Computed values

Crystal & Symmetry & System & measured & Method & Result \\
\hline
Sn2Ge3SiN8 & Cm & - & - & HSE06@PBE & calculated band gap 2.3 eV \\
CaBaTi2O6 & Pmm2, orthorhombic & - & - & HSE06 & calculated smallest direct gap 3.860 eV \\
hexagonal WO3 & P6/mmm, hexagonal & at 5 GPa & WO3 (P21/c) at ambient pressure: smallest direct gap = 3.5 eV (direct optical gap, photoelectrochemical) & PBE0@PBE & calculated smallest direct gap 3.650 eV \\
FeCoCdPb & P4mm & - & - & PBEsol & density of states within about 0.2 eV of the Fermi level 1.091 states/eV per atom; mean Fermi velocity 2.586 10⁵ m/s; spin polarisation near the Fermi level -63.91 %; largest spin moment on one atom 2.592 μB \\